Task: estimate the r²SCAN with HSE06 band edges result for a substitutional carbon impurity at the arsenic site (C_As) in LaZn3As3 in Pnma (4c site (0.41, 0.25, 0.38), most favorable growth conditions for this defect).
Answer: defect formation energy at mid-gap 2.33 eV